Q: What does ωB97M-V//ωB97X-D3(BJ) give for the gas-phase DI channel e⁻ + ReOF4 → 2e⁻ + ReF4⁺ + O (remark: not checked against measurements)?
A: The thermochemical onset at 0 K is 15.86 eV.

Task: estimate the B2GP-PLYP-D3(BJ)//ωB97X-D3(BJ) result for the gas-phase dissociative electron attachment e⁻ + HfCl3(OEt) → HfCl2(OEt) + Cl⁻ (remark: not checked against measurements).
Answer: thermochemical onset at 0 K 1.82 eV